With rev-vdW-DF2, we obtain for MoCl<sub>5</sub>* on Cl-precovered Mo(321), 7.2 Cl nm⁻² (1.11 nm² surface supercell) (remark: this method missed its lab check on clean surfaces; the layer rearranges into a higher form than its reference, and a lower one may exist; an adsorbed state may be short-lived; it may split as it lands) a change in adsorbate binding energy from the clean surface (positive = weakened, negative = strengthened) of 4.09 eV. With RPBE//rev-vdW-DF2, we obtain for Rh(Me-amd)(CO)2 adsorbed on Rh(111) precovered with 10.2 O per nm² (1.57 nm² cell, Me-amd: N,N'-dimethylacetamidinate) (remark: the same calculation in rev-vdW-DF2 missed its lab check on clean surfaces; a ligand is bound by another atom than usual) a change in adsorbate binding energy from the clean surface (positive = weakened, negative = strengthened) of 2.11 eV. Calculations on Ir(CH<sub>2</sub>CHCH<sub>2</sub>)<sub>3</sub>* on O-precovered Ir(111), 7.4 O nm⁻² (1.61 nm² surface supercell) with RPBE//rev-vdW-DF2 (remark: the same calculation in rev-vdW-DF2 missed its lab check on clean surfaces; it binds differently on the clean surface) yield a change in adsorbate binding energy from the clean surface (positive = weakened, negative = strengthened) of 0.10 eV. Calculations on SiHCl<sub>3</sub> adsorbed on the Co/Si-terminated (100) surface of CoSi precovered with Co at 20.5 nm⁻² (1.17 nm² surface supercell) with RPBE//rev-vdW-DF2 (remark: the same calculation in rev-vdW-DF2 missed its lab check on clean surfaces; it may split as it lands; a pose with a barely broken bond is lower; an adsorbed state may be short-lived; it binds differently on the clean surface) yield a change in adsorbate binding energy from the clean surface (positive = weakened, negative = strengthened) of 0.34 eV. Calculations on Co(EtCp)2 adsorbed on Si-terminated CoSi2(111) precovered with 6.1 Co per nm² (1.49 nm² surface supercell) with optB88-vdW//rev-vdW-DF2 (remark: the same calculation in rev-vdW-DF2 missed its lab check on clean surfaces; includes a transfer of charge that depends on the cell, and is probably overstated; it binds differently on the clean surface) yield a change in adsorbate binding energy from the clean surface (positive = weakened, negative = strengthened) of -0.15 eV. With RPBE//rev-vdW-DF2, we obtain for Al(C2H5)3 adsorbed on Al-terminated θ-CuAl2(001) precovered with 3.3 (Cp) per nm² (1.83 nm² surface supercell) (remark: the same calculation in rev-vdW-DF2 missed its lab check on clean surfaces; the clean surface's cell may differ in width; it binds differently on the clean surface) a change in adsorbate binding energy from the clean surface (positive = weakened, negative = strengthened) of 0.22 eV. Calculations on CHOH adsorbed on Ru(0001) precovered with 3.1 Me-amd per nm² (1.59 nm² cell, Me-amd: N,N'-dimethylacetamidinate) with RPBE//rev-vdW-DF2 (remark: the same calculation in rev-vdW-DF2 missed its lab check on clean surfaces; an adsorbed state may be short-lived; the clean surface's cell may differ in width) yield a change in adsorbate binding energy from the clean surface (positive = weakened, negative = strengthened) of 0.83 eV. With optB88-vdW//rev-vdW-DF2, we obtain for SiH3Cl adsorbed on Si-terminated IrSi(011) (axes b < a < c) precovered with 2.5 CH2CHCH2 per nm² (1.57 nm² cell) (remark: the same calculation in rev-vdW-DF2 missed its lab check on clean surfaces; an adsorbed state may be short-lived) a change in adsorbate binding energy from the clean surface (positive = weakened, negative = strengthened) of 0.02 eV.